Computed values

Crystal & Space group & Theory & Result \\
\hline
Ni$_{2}$Pd$_{4}$Fe$_{8}$CuMn & I4/mmm & PBEsol & density 9.596 g/cm³; mean distance to the nearest neighbour 2.504 Å; lattice constant a 3.659 Å; lattice constant c 28.64 Å; mean distance from Mn to its 12 nearest neighbours 2.509 Å; mean distance from Cu to its 12 nearest neighbours 2.509 Å \\
AuRhSrBa$_{3}$ & Pmm2 & r2SCAN & density 5.863 g/cm³; mean distance to the nearest neighbour 3.215 Å; lattice constant a 5.313 Å; lattice constant b 5.501 Å; lattice constant c 7.748 Å; mean distance from Sr to its 10 nearest neighbours 3.634 Å \\
SnW$_{5}$ & Cmmm & r2SCAN & density 17.35 g/cm³; mean distance to the nearest neighbour 2.742 Å; lattice constant a 4.497 Å; lattice constant b 13.59 Å; lattice constant c 3.252 Å; mean distance from W to its 8 nearest neighbours 2.775 Å \\
Cu$_{6}$PtPdCd$_{3}$Mg & R3m & r2SCAN & density 9.606 g/cm³; mean distance to the nearest neighbour 2.614 Å; lattice constant a 4.901 Å; lattice constant c 26.04 Å; mean distance from Mg to its 16 nearest neighbours 2.977 Å; mean distance from Cd to its 16 nearest neighbours 2.993 Å \\
CsNa4LiBi2 & P3m1 & PBEsol & density 3.909 g/cm³; mean distance to the nearest neighbour 3.170 Å; lattice constant a 5.380 Å; lattice constant c 11.01 Å; mean distance from Na to its 6 nearest neighbours 3.286 Å; mean distance from Li to its 6 nearest neighbours 3.315 Å \\
RbTeS2 & P1 & PBEsol & density 3.587 g/cm³; mean distance to the nearest neighbour 2.494 Å; lattice constant a 6.089 Å; lattice constant b 6.214 Å; lattice constant c 7.327 Å; mean distance from Te to its nearest neighbour 2.555 Å \\
Ga$_{2}$Al$_{2}$ZnPd$_{3}$Sr$_{2}$ & I2$_{1}$2$_{1}$2$_{1}$ & r2SCAN & density 6.220 g/cm³; mean distance to the nearest neighbour 2.706 Å; lattice constant a 6.207 Å; lattice constant b 6.228 Å; lattice constant c 20.81 Å; mean distance from Ga to its 4 nearest neighbours 2.562 Å \\
Mo$_{3}$Te$_{2}$Se$_{4}$ & Cm & r²SCAN+D3(BJ) & density 7.154 g/cm³; mean distance to the nearest neighbour 2.569 Å; lattice constant a 13.56 Å; lattice constant b 3.383 Å; lattice constant c 10.31 Å; β of the conventional cell 122.6 ° \\
CaCdOS & Pmm2 & HSE06 & density 4.537 g/cm³; mean distance to the nearest neighbour 2.355 Å; lattice constant a 3.827 Å; lattice constant b 4.493 Å; lattice constant c 8.536 Å; mean distance from Ca to its nearest neighbour 2.240 Å \\
MoBrCl$_{3}$ & C2/m & r²SCAN+rVV10 & density 3.880 g/cm³; mean distance to the nearest neighbour 2.376 Å; lattice constant a 11.96 Å; lattice constant b 6.633 Å; lattice constant c 8.021 Å; β of the conventional cell 130.6 ° \\
La$_{4}$MgCaSe$_{2}$S$_{4}$ & Pm & r2SCAN & density 5.032 g/cm³; mean distance to the nearest neighbour 2.834 Å; lattice constant a 7.165 Å; lattice constant b 4.082 Å; lattice constant c 10.22 Å; β of the conventional cell 90.13 ° \\
BaSrZn6In & P3m1 & r2SCAN & density 6.117 g/cm³; mean distance to the nearest neighbour 2.786 Å; lattice constant a 6.066 Å; lattice constant c 6.236 Å; mean distance from Sr to its 18 nearest neighbours 3.529 Å; mean distance from Ba to its 18 nearest neighbours 3.540 Å \\
In$_{4}$Al$_{2}$N$_{5}$As & Cm & r2SCAN & density 5.936 g/cm³; mean distance to the nearest neighbour 2.028 Å; lattice constant a 6.150 Å; lattice constant b 10.35 Å; lattice constant c 5.787 Å; β of the conventional cell 91.68 ° \\
CsK5S6 & Amm2 & r2SCAN & density 2.245 g/cm³; mean distance to the nearest neighbour 2.671 Å; lattice constant a 5.985 Å; lattice constant b 15.06 Å; lattice constant c 8.547 Å; mean distance from K to its 6 nearest neighbours 3.242 Å \\
Al$_{2}$Ga$_{5}$In$_{3}$As$_{2}$Sb$_{8}$ & Pm & r2SCAN & density 5.244 g/cm³; mean distance to the nearest neighbour 2.625 Å; lattice constant a 7.599 Å; lattice constant b 4.375 Å; lattice constant c 18.01 Å; β of the conventional cell 98.21 ° \\
InAgMgSeS$_{2}$ & Cm & r2SCAN & density 4.309 g/cm³; mean distance to the nearest neighbour 2.470 Å; lattice constant a 13.68 Å; lattice constant b 4.125 Å; lattice constant c 5.892 Å; β of the conventional cell 115.3 ° \\